First-principles data

Crystal & Symmetry & Case & Theory & Remark & Largest local spin magnetic moment μ$_{spin}$ [μB] \\
\hline
MnGa$_2$S$_2$Se$_2$ & #1 & - & AK13 & - & 4.474 \\
HoPO$_4$ & - & (110) slab, roughly 10 Å in thickness, outermost O sites occupied by S & r²SCAN & - & 3.944 \\
K$_4$BaU$_3$O$_{12}$ & #229 & point defect $\mathrm{Nb_{U}}$, on 1 of 6 sublattice sites & PBEsol & - & 0.151 \\
Fe2HfF8 & I-42m & (110) surface, 3.5 Å film & HISS & - & 3.579 \\
double perovskite LiLa$_2$RuO$_6$ & - & point defect $\mathrm{La_{Ru}}^{0}$, cell size N$_{atoms}$ = 40 & r²SCAN & not the ground state; doubtful: differences from other cells or methods may come from unequal k-meshes, smearings or other settings & 1.567 \\
AlVO$_3$ & #12 & - & TASK & - & 2.021 \\
MnPtSeS$_3$ & #6 & - & r²SCAN & not the ground state & 3.238 \\
FeBi$_2$F$_8$(010) surface & #12 & thickness t = 11.0 Å & r2SCAN+rVV10 & - & 3.554 \\
BaMnP$_2$O$_7$ & #2 & - & PBEsol & - & 4.027 \\
U$_2$Fe$_2$Sn(100) surface & #127 & thickness t = 7.2 Å & PBEsol & doubtful & 1.231 \\
ZrTe & - & neutral Te vacancy in a sheet, 36-atom cell & r2SCAN+D3(BJ)-ATM & - & 0.000 \\
BaGdO3 & R-3c & - & HSE12s & - & 6.854 \\
LiH$_3$O$_2$ & #12 & point defect $\mathrm{v_{H}}^{0}$ (site 1 of 2), cell size N$_{atoms}$ = 48 & r2SCAN+D3(BJ) & doubtful: two programs disagree under rVV10 & 0.306 \\
VSn2S5Se & Cm & - & r2SCAN+D3(BJ) & - & 1.244 \\
TaV$_2$MoO$_6$ & #1 & - & PBEsol & doubtful & 1.541 \\
PdFeOTe & P4/nmm & (101) surface, 3.5 Å film & HISS & doubtful: the cells may differ in a second way, such as a distortion that only some of them made, so their differences needn't come from the stated change & 3.239 \\